crystal  space group  functional  result
Sr2Ag3In  Cm  r2SCAN  electric field gradient (EFG) V_zz at indium nuclei 7.13 ×10²¹ V/m²; EFG asymmetry (In) 0.20; unsigned quadrupole coupling constant (QCC) of In 133 MHz; highest In NQR frequency 22.1 MHz
ScMgIr2  P4/mmm  r2SCAN  imaginary part of the interband dielectric function at 3 eV 8.2; imaginary part of the interband dielectric function at 5 eV 12